First-principles data

At the PBEsol level, Y2PdGa [Amm2] shows a lowest zone-center optical phonon frequency (negative if imaginary) of 102.8 cm⁻¹, a λ of 0.827 and an electronic MFP λe (T = 300 K) of 2.089 nm. According to r2SCAN, Hf2MoRu [P4/mmm] has an electron-phonon resistivity at 300 K of 11 μΩ·cm. According to BEEF-vdW, Li2SnGeSe2S2 [Cm] (remark: doubtful: the cell and its end members may not have kept one structure) has an alloy formation enthalpy from the Cm parent compounds Li2SnGeS4 and Li2SnGeSe4 of 3.704 meV atom⁻¹. According to r²SCAN+D3(BJ), CuSiO3 [Pmma] (remark: not the ground state; without LO-TO splitting) has a highest optical phonon frequency at Γ of 1093 cm⁻¹.